Ti2N in P42/mnm, Ar migration by the interstitial mechanism
functional: RPBE on rescaled r²SCAN geometries
remark: not checked against measurements; in at least one functional the barrier is too small to resolve
migration energy for three-dimensional diffusion excluding zero-point energy: 2.30 eV
E_m for 3D diffusion (incl. r2SCAN ZPE): 2.28 eV

Mo3Si in Pm-3n, Br migration by the interstitial mechanism
functional: RPBE on rescaled r²SCAN geometries
remark: not checked against measurements; the small cell strains the interstitial, raising its energy; the small cell strains the saddle, raising its energy
migration energy for three-dimensional diffusion excluding zero-point energy: 0.11 eV
E_m for 3D diffusion (incl. r2SCAN ZPE): 0.10 eV

NbC in Fm-3m, O migration by the interstitial mechanism, at rest O takes a site of C and pushes that atom out
functional: RPBE on rescaled r²SCAN geometries
remark: not checked against measurements; reaching this path from the most stable site may cost more
migration energy for three-dimensional diffusion excluding zero-point energy: 1.39 eV
E_m for 3D diffusion (incl. r2SCAN ZPE): 1.41 eV

TaN in P-62m, S migration by the interstitial mechanism, at rest S takes a site of N and pushes that atom out
functional: r²SCAN+rVV10 on rescaled r²SCAN geometries
remark: not checked against measurements; the small cell strains the interstitial, raising its energy; the small cell strains the saddle, raising its energy; a lower path may have been missed
migration energy for three-dimensional diffusion excluding zero-point energy: 5.43 eV
E_m for 3D diffusion (incl. r2SCAN ZPE): 5.41 eV

Co in #225, interstitial Br (Brᵢ) diffusion, FM, Br replaces a lattice Co atom along the path, pushing it out
functional: RPBE
remark: not checked against measurements; the small cell strains the interstitial, raising its energy; the small cell strains the saddle, raising its energy
migration energy for three-dimensional diffusion excluding zero-point energy: 0.69 eV
ZPE-corrected migration barrier for 3D diffusion: 0.66 eV

Ti5Si3 in P63/mcm, He migration by the interstitial mechanism
functional: r2SCAN
remark: not checked against measurements
migration energy for three-dimensional diffusion excluding zero-point energy: 2.46 eV
ZPE-corrected migration barrier for 3D diffusion: 2.48 eV

Ta in P42/mnm, S migration by the interstitial mechanism
functional: RPBE on rescaled r²SCAN geometries
remark: not checked against measurements
migration energy for three-dimensional diffusion excluding zero-point energy: 1.07 eV
E_m for 3D diffusion (incl. r2SCAN ZPE): 1.05 eV

Ta₂C in #164, interstitial B (Bᵢ) diffusion
functional: PBEsol on rescaled r²SCAN geometries
remark: not checked against measurements; a lower path may have been missed
migration energy for three-dimensional diffusion excluding zero-point energy: 3.98 eV
E_m for 3D diffusion (incl. r2SCAN ZPE): 3.97 eV